Computed values

We ran PBEsol on Al7Co (P2/m) and found that its average volume per atom is 14.8 Å³ per atom. When inverse Heusler CoFe2Si ((001) in-plane biaxial strain of +1.5%, no out-of-plane cell relaxation) is calculated with HSE06 (remark: doubtful: the run may have ended in a false, metastable or unconverged electronic or spin state; without LO-TO splitting), the maximum zone-center phonon frequency (no LO-TO splitting) is 328 cm⁻¹. When GaPt6Mg (P4/mmm) is calculated with MACE-MPA-0 (machine-learned potential) (remark: without LO-TO splitting), the maximum zone-center phonon frequency (no LO-TO splitting) is 264 cm⁻¹. We ran r²SCAN+D3(BJ) on Zr3SSe3Te2 (P3m1) and found that its lattice parameter along the a axis is 3.823 Å, its c is 19.05 Å, its density is 5.493 g/cc and its average nearest-neighbour interatomic distance is 2.707 Å. We ran r2SCAN on Tl8PdNi3 (Pm-3m) (remark: doubtful) and found that its D(E) averaged from about 0.4 eV below to about 0.4 eV above E_F is 0.512 states/eV per atom. We ran r²SCAN+D3(BJ) on Hg2MgCl6 (C2/m) (remark: doubtful) and found that its m_h* (harmonic average over directions) is 2.217 m_0. When stannite-type HgCu2GeTe4 is calculated with r²SCAN0, the calculated E_gap is 1.09 eV. We ran r2SCAN on Ge6S2Te3Se (Cm) (remark: doubtful: it relaxed to a cell whose proportions differ from the given one's by over 8%) and found that its m_h* (harmonic average over directions) is 0.336 m_0, its Hill shear modulus is 16.20 GPa, its Hill-averaged Young's modulus is 40.95 GPa, its Poisson's ratio from the Hill-averaged bulk and shear moduli is 0.264 and its longitudinal wave velocity of the polycrystalline aggregate is 3.106 km/s. When LiCd9 (P4/mmm) is calculated with PBEsol, the average volume per atom is 20.2 Å³ per atom. We ran PBEsol on RuTi2Ta (P4/mmm) and found that its bulk elastic modulus is 187 GPa. When Al2ScN3 (I-4m2) is calculated with GAM (remark: without LO-TO splitting), the maximum zone-center phonon frequency (no LO-TO splitting) is 726 cm⁻¹. When SnHf3Se5Te3 (P3m1) is calculated with rVV10, the calculated E_gap is 0.00 eV. We ran LDA on In2Sr2O5 (P4/mmm) (remark: doubtful: the gap is so narrow that the bands may be inverted) and found that its m_h* (harmonic average over directions) is 0.786 m_0. We ran r2SCAN on HgCd2Be2S5 (R3m) (remark: without LO-TO splitting) and found that its maximum zone-center phonon frequency (no LO-TO splitting) is 631 cm⁻¹. We ran HSE12s on Ag2CaSe2 (I4/mmm) (keeping the SrAg2Se2 lattice) and found that its threshold energy for strong absorption (10 per micrometer) is 1.983 eV, its spectral reflectance at 589 nm is 33.04 %, its n(589 nm) is 3.582, its optical extinction coefficient at a wavelength of 589 nm is 0.635, its n(193 nm) is 2.060 and its optical extinction coefficient at a wavelength of 193 nm is 1.714. When sulvanite-type Cu3VTe4 (P-43m) is calculated with r2SCAN, the ΔH_f is -0.31 eV per atom. When K2SeI4 (I4/mmm) (applied [001]–[110] shear of +1.12%) is calculated with DD-r²SCANH, the calculated E_gap is 3.11 eV. We ran r2SCAN on GaInAlCo4Ge (Pmm2) and found that its D(E) averaged from about 0.4 eV below to about 0.4 eV above E_F is 0.425 states/eV per atom, its spin polarisation in the vicinity of the Fermi level is 9.53 %, its highest phonon frequency at q = 0 for the cell used in the calculation is 319.6 cm⁻¹, its largest on-site spin moment is 0.859 μ_B and its mixing enthalpy with respect to Pmmm Co4AlIn2Ge and Pmmm Co4AlGa2Ge is 6.059 meV atom⁻¹. When MoTiCN (P-6) is calculated with HSE06, the D(E) averaged from about 0.4 eV below to about 0.4 eV above E_F is 0.341 states/eV per atom. When Ge7C (Cm) is calculated with LDA, the D(E) averaged from about 0.2 eV below to about 0.2 eV above E_F is 0.109 states/eV per atom. When ZrLiKF6 (P312) is calculated with r2SCAN, the calculated E_gap is 7.86 eV. We ran LDA on Pd5Al (P4/mmm) and found that its D(E) averaged from about 0.2 eV below to about 0.2 eV above E_F is 1.143 states/eV per atom. We ran PBEsol on InNiPd (P4/nmm) and found that its D(E) averaged from about 0.2 eV below to about 0.2 eV above E_F is 0.593 states/eV per atom. We ran HSE06 on CdNaRbS2 (I-4m2) and found that its average volume per atom is 27.2 Å³ per atom.